When Ir5Mg2B2P (#127) is calculated with r²SCAN, the 11 component of the elastic stiffness tensor in Voigt notation is 385 GPa, the 12 component of the elastic stiffness tensor in Voigt notation is 197 GPa, the 13 component of the elastic stiffness tensor in Voigt notation is 155 GPa, the 33 component of the elastic stiffness tensor in Voigt notation is 441 GPa, the 44 component of the elastic stiffness tensor in Voigt notation is 81.3 GPa and the 66 component of the elastic stiffness tensor in Voigt notation is 128 GPa.

When FeOF (iron oxyfluoride) (#84) is calculated with r2SCAN+U, the 16 component of the elastic stiffness tensor in Voigt notation is -0.6 GPa.

We ran r2SCAN+U on BiFeO5As (#2) and found that its 11 component of the elastic stiffness tensor in Voigt notation is 123 GPa, its 12 component of the elastic stiffness tensor in Voigt notation is 43.4 GPa, its 13 component of the elastic stiffness tensor in Voigt notation is 46.3 GPa, its 22 component of the elastic stiffness tensor in Voigt notation is 123 GPa, its 23 component of the elastic stiffness tensor in Voigt notation is 44.2 GPa and its 33 component of the elastic stiffness tensor in Voigt notation is 127 GPa.

We ran r2SCAN+rVV10 on Sb2SiTe4 (#166) and found that its 11 component of the elastic stiffness tensor in Voigt notation is 87.4 GPa, its 12 component of the elastic stiffness tensor in Voigt notation is 16.9 GPa, its 13 component of the elastic stiffness tensor in Voigt notation is 18.8 GPa, its 33 component of the elastic stiffness tensor in Voigt notation is 39.7 GPa, its 44 component of the elastic stiffness tensor in Voigt notation is 25.4 GPa and its 14 component of the elastic stiffness tensor in Voigt notation is 12.0 GPa.

We ran r²SCAN on Cr3B4 (#71) and found that its 44 component of the elastic stiffness tensor in Voigt notation is 187 GPa, its 55 component of the elastic stiffness tensor in Voigt notation is 240 GPa and its 66 component of the elastic stiffness tensor in Voigt notation is 226 GPa.

We ran r²SCAN on Sn3Rh4La2As (#115) and found that its 11 component of the elastic stiffness tensor in Voigt notation is 172 GPa, its 12 component of the elastic stiffness tensor in Voigt notation is 87.4 GPa, its 13 component of the elastic stiffness tensor in Voigt notation is 105 GPa, its 33 component of the elastic stiffness tensor in Voigt notation is 163 GPa, its 44 component of the elastic stiffness tensor in Voigt notation is 38.6 GPa and its 66 component of the elastic stiffness tensor in Voigt notation is 30.8 GPa.

When Bi4Ca4Sr3 (#71) is calculated with r2SCAN+rVV10, the 11 component of the elastic stiffness tensor in Voigt notation is 58.8 GPa, the 12 component of the elastic stiffness tensor in Voigt notation is 19.3 GPa, the 13 component of the elastic stiffness tensor in Voigt notation is 18.8 GPa, the 22 component of the elastic stiffness tensor in Voigt notation is 64.0 GPa, the 23 component of the elastic stiffness tensor in Voigt notation is 16.0 GPa and the 33 component of the elastic stiffness tensor in Voigt notation is 66.8 GPa.

We ran r²SCAN on AlRhYb (#62) and found that its 44 component of the elastic stiffness tensor in Voigt notation is 52.6 GPa, its 55 component of the elastic stiffness tensor in Voigt notation is 37.7 GPa and its 66 component of the elastic stiffness tensor in Voigt notation is 33.5 GPa.

We ran r²SCAN on Ga4MgSc (#71) and found that its 11 component of the elastic stiffness tensor in Voigt notation is 139 GPa, its 12 component of the elastic stiffness tensor in Voigt notation is 38.4 GPa, its 13 component of the elastic stiffness tensor in Voigt notation is 60.6 GPa, its 22 component of the elastic stiffness tensor in Voigt notation is 107 GPa, its 23 component of the elastic stiffness tensor in Voigt notation is 43.4 GPa and its 33 component of the elastic stiffness tensor in Voigt notation is 145 GPa.

When Au4Ag5 (#139) is calculated with r²SCAN, the 11 component of the elastic stiffness tensor in Voigt notation is 172 GPa, the 12 component of the elastic stiffness tensor in Voigt notation is 88.9 GPa, the 13 component of the elastic stiffness tensor in Voigt notation is 114 GPa, the 33 component of the elastic stiffness tensor in Voigt notation is 145 GPa, the 44 component of the elastic stiffness tensor in Voigt notation is 39.3 GPa and the 66 component of the elastic stiffness tensor in Voigt notation is 15.7 GPa.

When CsFeP2O7 (P21/c) is calculated with r2SCAN+U, the 46 component of the elastic stiffness tensor in Voigt notation is -1.1 GPa.

We ran r2SCAN+U on FeAg4F8 (#12) and found that its 46 component of the elastic stiffness tensor in Voigt notation is 4.3 GPa.

When LiIrGa2 (Fm-3m) is calculated with r²SCAN, the 11 component of the elastic stiffness tensor in Voigt notation is 157 GPa, the 12 component of the elastic stiffness tensor in Voigt notation is 134 GPa and the 44 component of the elastic stiffness tensor in Voigt notation is 93.9 GPa.

We ran r²SCAN on SnInAu4Mg2 (#166) (remark: elastically unstable) and found that its 11 component of the elastic stiffness tensor in Voigt notation is 120 GPa, its 12 component of the elastic stiffness tensor in Voigt notation is 84.5 GPa, its 13 component of the elastic stiffness tensor in Voigt notation is 73.5 GPa, its 33 component of the elastic stiffness tensor in Voigt notation is 118 GPa, its 44 component of the elastic stiffness tensor in Voigt notation is 7.7 GPa and its 14 component of the elastic stiffness tensor in Voigt notation is -12.5 GPa.

We ran r²SCAN on Ta3Bi7O18 (#1) and found that its 11 component of the elastic stiffness tensor in Voigt notation is 179 GPa, its 12 component of the elastic stiffness tensor in Voigt notation is 68.3 GPa, its 13 component of the elastic stiffness tensor in Voigt notation is 41.0 GPa, its 22 component of the elastic stiffness tensor in Voigt notation is 260 GPa, its 23 component of the elastic stiffness tensor in Voigt notation is 45.6 GPa and its 33 component of the elastic stiffness tensor in Voigt notation is 128 GPa.

When Au2P7 (#12) is calculated with r²SCAN, the 46 component of the elastic stiffness tensor in Voigt notation is -10.0 GPa.

We ran r2SCAN+U on TiNaSi2O6 (#2) and found that its 24 component of the elastic stiffness tensor in Voigt notation is 16.1 GPa, its 25 component of the elastic stiffness tensor in Voigt notation is 0.3 GPa, its 26 component of the elastic stiffness tensor in Voigt notation is -1.3 GPa, its 34 component of the elastic stiffness tensor in Voigt notation is -7.8 GPa, its 35 component of the elastic stiffness tensor in Voigt notation is 2.8 GPa and its 36 component of the elastic stiffness tensor in Voigt notation is -2.0 GPa.

We ran r²SCAN on PtIrGe2 (#26) and found that its 44 component of the elastic stiffness tensor in Voigt notation is 91.2 GPa, its 55 component of the elastic stiffness tensor in Voigt notation is 79.9 GPa and its 66 component of the elastic stiffness tensor in Voigt notation is 83.3 GPa.

When CuHf6As2 (#189) is calculated with r²SCAN, the 11 component of the elastic stiffness tensor in Voigt notation is 246 GPa, the 12 component of the elastic stiffness tensor in Voigt notation is 87.7 GPa, the 13 component of the elastic stiffness tensor in Voigt notation is 104 GPa, the 33 component of the elastic stiffness tensor in Voigt notation is 193 GPa and the 44 component of the elastic stiffness tensor in Voigt notation is 97.3 GPa.

When AgF3 (silver trifluoride) (#62) is calculated with r²SCAN, the 44 component of the elastic stiffness tensor in Voigt notation is 10.1 GPa, the 55 component of the elastic stiffness tensor in Voigt notation is 36.2 GPa and the 66 component of the elastic stiffness tensor in Voigt notation is 9.1 GPa.

When BiAlS3 (Ama2) is calculated with r2SCAN+rVV10 (remark: elastically unstable), the 11 component of the elastic stiffness tensor in Voigt notation is 83.2 GPa, the 12 component of the elastic stiffness tensor in Voigt notation is 15.7 GPa, the 13 component of the elastic stiffness tensor in Voigt notation is 18.7 GPa, the 22 component of the elastic stiffness tensor in Voigt notation is 28.6 GPa, the 23 component of the elastic stiffness tensor in Voigt notation is 13.4 GPa and the 33 component of the elastic stiffness tensor in Voigt notation is 44.9 GPa.

We ran r²SCAN on L10 GaTi and found that its 11 component of the elastic stiffness tensor in Voigt notation is 221 GPa, its 12 component of the elastic stiffness tensor in Voigt notation is 69.4 GPa, its 13 component of the elastic stiffness tensor in Voigt notation is 90.5 GPa, its 33 component of the elastic stiffness tensor in Voigt notation is 207 GPa, its 44 component of the elastic stiffness tensor in Voigt notation is 118 GPa and its 66 component of the elastic stiffness tensor in Voigt notation is 57.6 GPa.

We ran r2SCAN+U on WO5P (#15) and found that its 46 component of the elastic stiffness tensor in Voigt notation is -6.9 GPa.

We ran r²SCAN on PdNa2O3 (#12) and found that its 46 component of the elastic stiffness tensor in Voigt notation is 19.7 GPa.

We ran r²SCAN on Zn16RuY2 (#160) and found that its 11 component of the elastic stiffness tensor in Voigt notation is 174 GPa, its 12 component of the elastic stiffness tensor in Voigt notation is 62.2 GPa, its 13 component of the elastic stiffness tensor in Voigt notation is 61.4 GPa, its 33 component of the elastic stiffness tensor in Voigt notation is 169 GPa, its 44 component of the elastic stiffness tensor in Voigt notation is 45.8 GPa and its 14 component of the elastic stiffness tensor in Voigt notation is -4.1 GPa.

We ran r²SCAN on Sn3Ti5S (#193) and found that its 11 component of the elastic stiffness tensor in Voigt notation is 236 GPa, its 12 component of the elastic stiffness tensor in Voigt notation is 83.6 GPa, its 13 component of the elastic stiffness tensor in Voigt notation is 61.3 GPa, its 33 component of the elastic stiffness tensor in Voigt notation is 210 GPa and its 44 component of the elastic stiffness tensor in Voigt notation is 73.1 GPa.

We ran r2SCAN+U on AgVO5As (#15) and found that its 46 component of the elastic stiffness tensor in Voigt notation is 12.2 GPa.

When ZnLaCsTe3 (#63) is calculated with r2SCAN+rVV10, the 11 component of the elastic stiffness tensor in Voigt notation is 46.7 GPa, the 12 component of the elastic stiffness tensor in Voigt notation is 13.3 GPa, the 13 component of the elastic stiffness tensor in Voigt notation is 8.3 GPa, the 22 component of the elastic stiffness tensor in Voigt notation is 23.5 GPa, the 23 component of the elastic stiffness tensor in Voigt notation is 9.8 GPa and the 33 component of the elastic stiffness tensor in Voigt notation is 59.2 GPa.

We ran r2SCAN+rVV10 on C16H26Cu2N4O12 (#2) and found that its 45 component of the elastic stiffness tensor in Voigt notation is 4.0 GPa, its 46 component of the elastic stiffness tensor in Voigt notation is -2.0 GPa and its 56 component of the elastic stiffness tensor in Voigt notation is 6.9 GPa.

When Zr4SiC2Sb (#187) is calculated with r²SCAN, the 11 component of the elastic stiffness tensor in Voigt notation is 213 GPa, the 12 component of the elastic stiffness tensor in Voigt notation is 108 GPa, the 13 component of the elastic stiffness tensor in Voigt notation is 114 GPa, the 33 component of the elastic stiffness tensor in Voigt notation is 258 GPa and the 44 component of the elastic stiffness tensor in Voigt notation is 111 GPa.

We ran r²SCAN on AlWTi3 (#12) and found that its 44 component of the elastic stiffness tensor in Voigt notation is 71.5 GPa, its 55 component of the elastic stiffness tensor in Voigt notation is 75.7 GPa, its 66 component of the elastic stiffness tensor in Voigt notation is 47.1 GPa, its 15 component of the elastic stiffness tensor in Voigt notation is 4.3 GPa, its 25 component of the elastic stiffness tensor in Voigt notation is 9.4 GPa and its 35 component of the elastic stiffness tensor in Voigt notation is -23.7 GPa.

We ran r²SCAN on Sn4Ir2Y3 (#12) and found that its 44 component of the elastic stiffness tensor in Voigt notation is 32.6 GPa, its 55 component of the elastic stiffness tensor in Voigt notation is 31.5 GPa, its 66 component of the elastic stiffness tensor in Voigt notation is 64.8 GPa, its 15 component of the elastic stiffness tensor in Voigt notation is -2.7 GPa, its 25 component of the elastic stiffness tensor in Voigt notation is 5.2 GPa and its 35 component of the elastic stiffness tensor in Voigt notation is -28.9 GPa.